Computed values

When the (010) face of AsIn$_{5}$Sb$_{4}$ in Cm (4.6 Å thick film) is calculated with HISS+SOC, the ionization potential is 5.39 eV.
When the (001) face of N$_{3}$YZr$_{2}$ in I4/mmm (7.0 Å thick film) is calculated with DFT-r2SCAN (remark: doubtful), the work function is 2.38 eV.
When a Sc$_\text{Hf}$ center (site 2 of 2) in Hf$_{3}$Ru$_{4}$Ta in P4/mmm (site fraction 1/12) is calculated with DFT-PBEsol, the density of states within about 0.4 eV of the Fermi level is 0.530 states/eV per atom.
When Ti3Nb2Al2C3 in R-3m is calculated with r²SCAN+D3(BJ), the density of states within about 0.4 eV of the Fermi level is 0.331 states/eV per atom.